Computed values

hydroxylated α-Al2O3(0001), with 15.3 bridging OH per nm², Br atom (in AlBr; bonded to Al) of the adsorbed product of the step O-H* + O-AlBr2* → (O)2AlBr* + HBr (earlier: AlBr3 monomer binds at O-H and loses Br as HBr), coverage 0.73 per nm² by r2SCAN ΔSCF on r2SCAN+rVV10 geometries (remark: its lab check passed, but had no case like this; the product may have lower forms) => Br 3d5/2 core-level binding energy (CLBE, from the surface's pre-adsorption vacuum level, aligned to one measured peak) 73.24 eV
bare Co(0001), Br atom (bonded to Hf, and to Co of the surface; one of 2 alike) of intact adsorbed HfBr4, coverage 1.19 per nm² by RPBE ΔSCF on r2SCAN+rVV10 geometries (remark: its lab check passed, but had no case like this) => BE(Br 3d5/2) relative to the Fermi edge with single-line experimental calibration 69.03 eV
bare Rh(111), Br atom (bonded to Ti, and to 3 Rh of the surface) of intact adsorbed TiBr4, coverage 1.01 per nm² by r2SCAN ΔSCF on r2SCAN+rVV10 geometries (remark: its lab check passed, but had no case like this; partly dissociated, with a bond stretched by over 18%) => BE(Br 3d5/2) relative to the Fermi edge with single-line experimental calibration 68.95 eV
0.25 ML O(hcp)/Ru(0001)-(2×2), Br atom (bonded to Ti, and to Ru of the surface) of intact adsorbed TiBr4, adsorbate coverage of 0.99 per nm² by RPBE ΔSCF on r2SCAN+rVV10 geometries (remark: its lab check passed, but had no case like this; partly dissociated, with a bond stretched by over 18%; at best metastable, as a reacted form is lower; a bond of the surface opens) => BE(Br 3d5/2) relative to the Fermi edge with single-line experimental calibration 68.80 eV